| Compound | Space group | Case | Functional | Ionisation energy [eV] |
|---|---|---|---|---|
| Ag2SnSSe2(010) | No. 36 | t_film = 7.2 Å | r2SCAN+rVV10 | 5.60 |
| Ga3NP2(100) | No. 119 | t_film = 5.5 Å | HSEsol | 5.50 |
| Ba4PbAt4 | - | (001)-oriented film, thickness ≈ 11 Å, indices referred to the ordered cell, I substituted for the outermost At | DFT (PBEsol) | 3.18 |
| KNa4I5(100) | No. 71 | t_film = 9.2 Å | HSE12 | 6.46 |